With hybrid DFT (HSE06), we obtain for the (010) surface of BaAgBiTe3 (P21/m) (9.0 Å film) a conduction band minimum below the vacuum level of 3.41 eV.

With DD-RSH-CAM, we obtain for S substituting for Se in Li4SeO5 (C2/c, No. 15) (1/4 substitution) a theoretical largest energy gap near the Fermi level of 7.178 eV and a theoretical energy gap between occupied and unoccupied states of 7.178 eV.

With PBEsol+D3, we obtain for a (11-20) slab of Al3InP2Sb2 (R3m, No. 160) (8.4 Å thick film) a conduction band minimum below the vacuum level of 4.02 eV.

With hybrid DFT (HSE06), we obtain for a (110) film of MgAuIn (about 9 Å thick, with Hg for the outermost Au) a vacuum work function of 4.10 eV.

Calculations on a (11-20) slab of AuMgBa2 (R3m, No. 160) (9.5 Å thick film) with DFT (r2SCAN) yield an average distance from each atom to its closest neighbor of 3.017 Å, a film thickness (nucleus to nucleus) of 7.716 Å and a shortest interatomic distance of 2.649 Å.

Calculations on ordered RuCl2.5Br0.5 (Amm2, No. 38) with rVV10 yield a density of states within about 0.4 eV of the Fermi energy of 0.758 states/eV per atom.

Calculations on Co substituting for Pt in pyrite-type platinum diphosphide (Pa-3, No. 205) (1/8 substitution) with DFT (r2SCAN) yield an energy of substitution of 1.41 eV.

Calculations on a (110) slab of CuAu2Ti (P4/mmm, No. 123) (4.2 Å thick film) with DFT (r2SCAN) yield a vacuum work function of 4.44 eV.